| compound | symmetry | system | functional | min. optical phonon freq. at Γ (imag. as negative) [cm^-1] | average ε$_{∞}$ | zero-frequency electronic refractive index (directional average) |
|---|---|---|---|---|---|---|
| LuSb2O4Cl | P4/mmm, #123 | +2.4% biaxial strain in the (100) plane | r²SCAN+D3(BJ) | 63.40 | 5.442 | 2.333 |